Computed values

Q: What does PBEsol on HSE06 geometries give for a Ca–Ca defect pair (CaAl–CaAl) in 2H-aluminium nitride (charge +1, spin 3/2, about C1 symmetry, nucleus: N with 3 Al at 1.90 to 1.94 Å and 1 Ca at 2.22 Å, 3.82 Å from the atom with the most spin) (remark: the ground state is unsure)?
A: The isotropic ¹⁴N hyperfine coupling a is 4.84 MHz, the axial ¹⁴N hyperfine coupling b (A∥ = a + 2b) is 8.37 MHz, the quadrupole coupling eQVzz/h of ¹⁴N is 3.25 MHz and the net spin on the atom (in its Voronoi cell) is 0.535 electrons.